MS2 gives CdHg2SSeTe (Imm2, #44) (remark: doubtful: it includes the strain energy of another functional's geometry) an E_mix (ref. Cd3SSeTe and Hg3SSeTe, both Imm2) of -21.48 meV atom⁻¹.